Simulation summary

Task: estimate the HSE06 hybrid DFT result for a nearest-neighbor Zr_Si–v_O pair in low quartz (silicon(IV) oxide) (charge +1, spin 1/2, about C1 symmetry, nucleus: Si with 3 O at 1.58 to 1.59 Å, with the most spin) (remark: this charge is never the stable one; the isotropic part lacks core polarization).
Answer: isotropic ²⁹Si hyperfine coupling a -378 MHz and axial ²⁹Si hyperfine coupling b (A∥ = a + 2b) -31.8 MHz

Task: estimate the r2SCAN with a full core hole result for an O atom (neighbours In at 2.04 Å (which has 6 O), In at 2.14 Å (5 O), In at 2.15 Å (7 O); 3.4 Å from the defect) at an O vacancy (charge 0; the missing O was bonded to 1 In and 2 Ga; nearest metals Ga at 1.4 Å, Ga at 1.6 Å, In at 2.6 Å, In at 3.8 Å and In at 3.9 Å) in amorphous InGaO_x (In/Ga = 1/1) (remark: such values missed their lab check; a learned potential made the glass).
Answer: shift of the onset of the O K-edge absorption (relative to the same atom without the defect) -0.47 eV and shift of the centroid of the O K-edge absorption (relative to the same atom without the defect) 0.35 eV

Task: estimate the DD-r2SCAN + one-dimensional multiphonon theory with HSE06 coupling result for a nearest-neighbor Bi_Ge–v_Ge pair in germanium (net spin 1 μB at charge -2 and 0 μB at charge -3) (remark: depends on the cell's size; other routes probably dominate; such values missed their lab check badly, and real capture can be far faster).
Answer: direct multiphonon capture cross-section at 300 K (electron capture at charge -2) 1.7e-17 cm²

Q: What does rev-vdW-DF2 give for CH2 adsorbate on TiN(111) capped with a saturated NH layer in place of the next N layer (coverage 1.08 per nm², intact) (remark: an idealized termination; at best metastable, as a reacted form is lower in r2SCAN+rVV10)?
A: The shortest bond from adsorbate C to surface Ti is 2.16 Å.